1. Y7Zn2H10 (I4/mmm): DFT-r2SCAN bulk elastic modulus 77 GPa
2. V₆InGa (P4/mmm): DFT-r2SCAN largest site-resolved magnetic moment 1.96 Bohr magnetons, net magnetization 0.00 T, E(lowest non-FM order) − E(FM) -279 meV per magnetic atom
3. ZrFe₄P₂ (P4₂/mnm): r2SCAN with spin-orbit coupling, self-consistent magnetic anisotropy constant K (r²SCAN, self-consistent) 1.13 MJ/m³, MCA energy per magnetic atom calculated self-consistently with r²SCAN 0.158 meV
4. Cr₂Se₂S(310) surface (Pbcn): r2SCAN+rVV10 surface energy per unit area 0.91 J/m²
5. InSnSiN₃ (P3m1): r2SCAN+rVV10 formation enthalpy -0.31 eV/atom
6. Zn2Sc2S5 (Cm): r2SCAN+rVV10 volume 20.3 Å³ per atom
7. TiSnWO7 (P21/c): r2SCAN+rVV10 formation enthalpy -2.52 eV/atom
8. La₂NiSnS₆ (Cc): r2SCAN+rVV10 volume 21.2 Å³ per atom
9. Mn2NiGa (Fm-3m): DFT-r2SCAN E(lowest non-FM order) − E(FM) 45 meV per magnetic atom
10. β-MnO2 (P42/mnm), double counting: following, bands: pbesol, kelvin: 600: PBEsol+DMFT at 600 K magnetic-ion contribution to the states at the poorer edge of that gap 64 %
11. Mg5Ni2O8 (P-3m1): DFT-HSE06 calculated minimum direct energy gap 2.10 eV
12. Yb₂MoN₄ (P2₁/c): DFT-r2SCAN volume 14.2 Å³ per atom
13. Sr₃FeN₃ (P2₁/c): DFT-r2SCAN calculated minimum direct energy gap 0.24 eV
14. RbNa(NO₃)₂ (I-42d): DFT-r2SCAN net magnetic moment μ 0.00 μ_B/atom
15. NbPdS₃ (P2/m): r2SCAN+rVV10 volume 19.0 Å³ per atom
16. KCo₃Os₄O₁₂(301) surface (Im-3): DFT-r2SCAN surface energy per unit area 1.33 J/m²
17. Ca₂YP (Immm): DFT-r2SCAN formation enthalpy -0.72 eV/atom
18. YSbSe4 (Pmn21): r2SCAN+rVV10 net magnetic moment μ 0.00 μ_B/atom
19. Zn₃O₂Te (Cmc2₁): r2SCAN+rVV10 formation enthalpy -1.15 eV/atom
20. tetragonal spinel Cu₂GeO₄: r2SCAN+U bulk elastic modulus 122 GPa
21. ScWP₂ (P1): r2SCAN+rVV10 volume 16.7 Å³ per atom
22. Cs₁₀MoAs₁₄O₃SI₂ (P1), start: HSE06: G₀W₀@HSE06 min. E_g^dir (G0W0, HSE06 start) 2.50 eV, difference between the lowest direct and fundamental band gaps (E_dir − E_g) from G₀W₀ on top of HSE06 0.08 eV
23. HfSn(201) surface (P2₁3): DFT-PBEsol work function φ 4.08 eV
24. NiPd₃ (P6₃/mmc): DFT-r2SCAN elastic shear modulus 42 GPa, elastic modulus (E) 117 GPa